* Be1 Hg3 S2 Se2 (Fmm2, no. 42), +1% biaxial strain in the (001) plane: vdW-DF-cx E_strained − E_unstrained 0.748 meV/atom, direction-averaged in-plane stress σip (positive for tension) 0.523 GPa
* Co5 Fe4 (I4/mmm, no. 139): EAM (force field) elastic constant C44 94.80 GPa, Poisson's ratio from the Hill-averaged bulk and shear moduli 0.368, polycrystalline longitudinal sound velocity 4.941 km/s, shear sound speed (polycrystalline) 2.256 km/s, Debye characteristic temperature from elastic data 337.0 K